{"compound": "orthorhombic WTiO5", "space_group": "Pmc2_1", "system": "+1.5% strain applied along the [100] axis", "method": "vdW-DF2", "remark": "doubtful", "direction-averaged hole mass mh (harmonic mean) [mₑ]": 4.535}
{"compound": "orthorhombic FeC4O4", "space_group": "Ibam", "system": "under uniaxial strain of +2% in the [100] direction, other dimensions fixed", "method": "rev-vdW-DF2", "direction-averaged hole mass mh (harmonic mean) [mₑ]": 2.477, "E_strain [meV/atom]": -0.003, "uniaxial stress (tension positive) [GPa]": 0.378}
{"compound": "orthorhombic C2HCl5", "space_group": "Pnma", "system": "+2.4% strain applied along the [001] axis", "method": "rVV10", "direction-averaged hole mass mh (harmonic mean) [mₑ]": 3.210, "E_strain [meV/atom]": 0.224, "uniaxial stress (tension positive) [GPa]": 0.137}
{"compound": "cubic Co4YNaO8", "space_group": "F-43m", "system": "(001) biaxial strain, ε = -3%", "method": "DFT (PBEsol)", "remark": "doubtful", "direction-averaged hole mass mh (harmonic mean) [mₑ]": 6.617}
{"compound": "orthorhombic CdMg2CaTe3Se", "space_group": "Cmcm", "method": "DFT (r2SCAN)", "direction-averaged hole mass mh (harmonic mean) [mₑ]": 0.395, "energy relative to the Immm ordering [meV/atom]": 1.724}
{"compound": "ZrS2", "space_group": "P63mc", "system": "-0.5% biaxial strain in the (0001) plane", "method": "rev-vdW-DF2", "direction-averaged hole mass mh (harmonic mean) [mₑ]": 0.748, "E_strain [meV/atom]": 0.646, "average in-plane normal stress (+ tensile, − compressive) [GPa]": -0.789}
{"compound": "Cd2SeTe", "space_group": "P-4m2", "system": "+1% uniaxial strain along [100]", "method": "DFT (PBEsol)", "direction-averaged hole mass mh (harmonic mean) [mₑ]": 0.126, "E_strain [meV/atom]": 0.369, "uniaxial stress (tension positive) [GPa]": 0.411}
{"compound": "rhombohedral ordered Ge1.5Si1.5N4", "space_group": "R3", "system": "-1.5% strain applied along the [0001] axis", "method": "DFT (PBEsol)", "direction-averaged hole mass mh (harmonic mean) [mₑ]": 1.363, "E_strain [meV/atom]": 3.436, "uniaxial stress (tension positive) [GPa]": -6.428}
{"compound": "cubic Kr", "space_group": "Fm-3m", "method": "r2SCAN+D3(BJ)", "remark": "doubtful", "direction-averaged hole mass mh (harmonic mean) [mₑ]": 2.060}
{"compound": "monoclinic C6H3F3", "space_group": "C2/c", "system": "3 GPa", "method": "rVV10", "remark": "doubtful", "direction-averaged hole mass mh (harmonic mean) [mₑ]": 5.774}
{"compound": "Si2H2Cl4", "space_group": "P21/c", "system": "+1% uniaxial strain along [001]", "method": "hybrid DFT (HSE06)", "remark": "doubtful", "direction-averaged hole mass mh (harmonic mean) [mₑ]": 7.169}
{"compound": "nitronium nitrate (N2O5)", "system": "2 GPa", "method": "rev-vdW-DF2", "remark": "doubtful", "direction-averaged hole mass mh (harmonic mean) [mₑ]": 2.814}
{"compound": "Ag5Se2Cl", "space_group": "C2/m", "system": "+0.8% biaxial strain in the (001) plane", "method": "DFT (PBEsol)", "remark": "doubtful: it relaxed to a cell whose proportions differ from the given one's by over 8%", "direction-averaged hole mass mh (harmonic mean) [mₑ]": 0.573, "E_strain [meV/atom]": 0.676, "average in-plane normal stress (+ tensile, − compressive) [GPa]": 0.693}
{"compound": "monoclinic BiCdO2F", "space_group": "P2_1/m", "method": "vdW-DF2", "remark": "doubtful", "direction-averaged hole mass mh (harmonic mean) [mₑ]": 1.364}
{"compound": "tetragonal CdSrRb2P2", "space_group": "P-4m2", "method": "hybrid DFT (HSE06)", "remark": "doubtful", "direction-averaged hole mass mh (harmonic mean) [mₑ]": 1.741}
{"compound": "orthorhombic TiMg2O4", "space_group": "Imma", "method": "DFT (r2SCAN)", "remark": "doubtful", "direction-averaged hole mass mh (harmonic mean) [mₑ]": 2.232}